DFT results

SrFeF5 [P21/c]
functional: r2SCAN+U
mean Bader charge on strontium atoms: 1.75 e
mean Bader charge on iron atoms: 2.15 e
mean Bader charge on fluorine atoms: -0.78 e

TiW2B2 [P4/mbm]
functional: DFT (r2SCAN)
mean Bader charge on titanium atoms: 1.32 e
mean Bader charge on tungsten atoms: 0.44 e
mean Bader charge on boron atoms: -1.10 e

RhIr2Te6 [C2/m]
functional: DFT (r2SCAN)
mean Bader charge on rhodium atoms: -0.19 e
mean Bader charge on iridium atoms: -0.40 e
mean Bader charge on tellurium atoms: 0.17 e

AcInSe3 [C2/m]
functional: r2SCAN+rVV10
mean Bader charge on indium atoms: 1.16 e
mean Bader charge on actinium atoms: 2.04 e
mean Bader charge on selenium atoms: -1.07 e

LuRuGa2 [P21/m]
functional: DFT (r2SCAN)
mean Bader charge on lutetium atoms: 1.59 e
mean Bader charge on ruthenium atoms: -1.13 e
mean Bader charge on gallium atoms: -0.23 e

CsBaAs [Pnma]
functional: r2SCAN+rVV10
mean Bader charge on cesium atoms: 0.64 e
mean Bader charge on barium atoms: 1.24 e
mean Bader charge on arsenic atoms: -1.88 e